DFT results

At the r2SCAN level, a Pt substitutional on Si in 3C-silicon carbide (space group F-43m) (remark: this charge state isn't settled) shows a distance between Pt and its nearest neighbor C in the 0 charge state of 2.05 Å and an off-center distance of the Pt dopant, charge state 0 of 0.01 Å.